Simulation summary

At the transition-state theory on ωB97M-V//r²SCAN+rVV10 level, the reaction Ru(C6H6)(chd) → Ru(C6H6)* + chd (Ru(C6H6)(chd) = (benzene)(1,3-cyclohexadiene)ruthenium) at a full inhibitor layer of (dimethylamino)trimethylsilane (bound by SiMe3(NMe2) + H* → SiC3H9* + C2H7N; 2.8 per nm²) on amorphous SiO<sub>2</sub> with 4.1 OH per 100 Å² of surface (1.45 nm² periodic slab, gas held at 10 Pa) (remark: not checked against measurements; a higher saddle may lie on the way; from a constrained structure, not a true saddle; one patch of a glass that a learned potential made; the constraint may raise the top; the slab has a lower form; the true top may be higher; with estimated vibrations) shows an Arrhenius activation energy of the reaction from the adsorbed state at 250 °C of 4.28 eV, a lg(k/s⁻¹) for the reaction starting from the adsorbed state, 250 °C of -28.5 and a log10 of the reaction probability at 250 °C of -40.1.